Task: estimate the PBEsol result for RhMo3 [Pm-3n] (remark: without LO-TO splitting).
Answer: highest phonon wavenumber at q = 0 (without LO–TO splitting) 274 cm-1

Task: estimate the MACE-MPA-0 (machine-learned potential) result for CaCdZn2Te4 [R3m].
Answer: ΔEf -0.67 eV/atom